Task: estimate the r2SCAN+rVV10 on r2SCAN geometries result for (111) cleavage through a layer of substitutional Cd on Cu sites in Cu (copper) (Fm-3m) (4.52 Cd per nm² or 1 per 4 primitive cells of the plane, neutral cell, cut between atomic planes 2.06 Å apart) (remark: the same calculation in r2SCAN missed its lab check).
Answer: segregation energy per Cd atom from the bulk to the relaxed fracture surface (negative for an embrittler) -1.08 eV and change in relaxed work of separation ΔW_sep/W_sep,0 relative to the pure crystal -20.9 %